| crystal | space group | system | functional | remark | result |
|---|---|---|---|---|---|
| Ge3Si | P21/m | (001) biaxial strain ε = +2% (a {10-10} plane of the underlying hexagonal structure) | GGA-PBEsol | - | lattice constant a 6.656 Å; lattice constant b 4.041 Å; lattice constant c 6.788 Å |
| Be8PO7 | Cc | middle pair | HLE17 | - | net spin moment of the cell 2 μB; largest spin moment on one atom 0.394 μB |
| Ti3Zn3N | Fd-3m | - | MS-B86bl | - | density of states within about 0.4 eV of the Fermi level 0.693 states/eV per atom |
| Zr3Fe2Rh (110) | P4/mmm | 9.0 Å thick | GGA-PBEsol | - | density of states within about 0.2 eV of the Fermi level 0.765 states/eV per atom; largest spin moment on one atom 0.000 μB |
| Y4Ni4Ga | C2/m | - | HSEsol | - | calculated band gap 0.00 eV |
| CsTlZn2Sb2 | P-3m1 | - | DD-r2SCANH | - | calculated widest gap near the Fermi level 0.932 eV; calculated gap between filled and empty levels 0.932 eV |
| KBrF4 | I4/mcm | neutral K vacancy, relative to the pure elements, supercell of 24 atoms | LDA | doubtful: it includes the strain energy of another functional's geometry | formation energy 6.24 eV |
| PtTe5 (100) | P2/m | 15.3 Å thick | SevenNet-l3i5 (machine-learned potential) | - | surface energy 0.08 J/m² |
| B2 TiRu | Pm-3m | Al at the Ru position, substituted fraction x = 1/16 | HSE | - | density of states within about 0.4 eV of the Fermi level 0.191 states/eV per atom |
| Sn4S3Se3Te2 | Pm | P at the S position (site 3 of 3), substituted fraction x = 1/6 | LDA | - | density of states within about 0.4 eV of the Fermi level 0.248 states/eV per atom |
| Ca2BiAsO6 | Cmc21 | Sb at the Bi position, substituted fraction x = 1/4 | HSE | - | lattice constant a 8.905 Å; lattice constant b 12.17 Å; lattice constant c 5.508 Å; mean distance from the doped site to its 4 nearest neighbours 2.086 Å; change in volume per atom 0.091 % |
| Hf2ZrS2Se4 | C2/m | 2D sheet, 1 layer thick | r2SCAN+D3(BJ) | - | formation energy -1.59 eV per atom |
| AgGa4Al3 (010) | C2/m | 5.8 Å thick | HSE12s | doubtful: it includes the strain energy of another functional's geometry | surface energy 0.62 J/m² |
| Cu3Mo2O9 | P-1 | W at the Mo position (site 2 of 2), substituted fraction x = 1/4 | GGA-PBEsol | doubtful: the cells may be in different spin or electronic states, so their differences needn't come from the stated change | spin polarisation near the Fermi level 15.30 %; largest spin moment on one atom 0.562 μB |
| Rb2NiAs2 (100) | Cmcm | 13.5 Å thick | HISS | - | ionization energy 3.03 eV |
| YZr2Zn | P4mm | neutral Zr vacancy (next to 1 Y, 4 Zn and 8 Zr), 32-atom simulation cell | HSE | - | density of states within about 0.4 eV of the Fermi level 0.753 states/eV per atom |
| SrCaRhAgN | Pmmm | - | HSE | - | calculated band gap 0.00 eV |
| Zr2V3Cr | R-3m | Hf at the Zr position, substituted fraction x = 1/8 | vdW-DF2 | doubtful: it includes the strain energy of another functional's geometry | substitution energy -0.07 eV |
| ZrSc7Si | Fmm2 | - | optB88-vdW | doubtful: it includes the strain energy of another functional's geometry | formation energy -0.12 eV per atom |
| Ca5Pd2 | P-1 | Zr at the Ca position (4-fold site), substituted fraction x = 1/20 | HSE | - | density of states within about 0.4 eV of the Fermi level 0.572 states/eV per atom |
| Zn3Tl2Se6 | R3 | - | GGA-PBEsol | - | bulk modulus 42 GPa |
| ZnBi2O6 | P-31m | (11-20) surface, 8.2 Å film | r2SCAN+D3(BJ) | - | ionization energy 7.99 eV |
| TiFe2Al5 | I4/mmm | (100) surface, 7.8 Å film | HSE | doubtful: it includes the strain energy of another functional's geometry | surface energy 1.66 J/m² |
| Sc2TaNbO8 | P2 | - | LDA | - | calculated band gap 3.27 eV |
| FeSeS (010) | P21/c | 8.3 Å thick | HSE | doubtful: the k-points may have missed a band edge, or a crossing of bands | calculated band gap 1.54 eV |
| PtGeTe (001) | P213 | 6.3 Å thick | GGA-PBEsol | - | surface energy 0.84 J/m² |
| Zr3NbS8 | R-3m | 2D sheet, 1 layer thick | rVV10 | - | formation energy -1.44 eV per atom |
| K3CrH6 | Fm-3m | - | GGA-PBEsol | - | Poisson's ratio (Hill average) 0.246; longitudinal speed of sound in a polycrystal 4.831 km/s; transverse speed of sound in a polycrystal 2.805 km/s; elastic Debye temperature 376.9 K |
| Pb3S2Te | C2/c | (010) surface, 19.5 Å film | r²SCAN | - | ionization energy 4.74 eV |
| Pd5CuAs | P4/mmm | Si at the As position, substituted fraction x = 1/4 | r²SCAN | - | lattice constant a 3.947 Å; lattice constant c 6.770 Å; mean distance from the doped site to its 8 nearest neighbours 2.432 Å; change in volume per atom -0.842 % |
| Au3In3Sn | R-3 | Bi substituting for Sn, 1 in 4 | GGA-PBEsol | - | density of states within about 0.4 eV of the Fermi level 0.385 states/eV per atom |
| Mg2La2Sb2N | I4/mmm | - | r²SCAN | - | lattice constant a 4.579 Å; lattice constant c 16.13 Å; density 5.733 g/cm³; mean distance to the nearest neighbour 2.575 Å; shortest distance between two atoms 2.290 Å |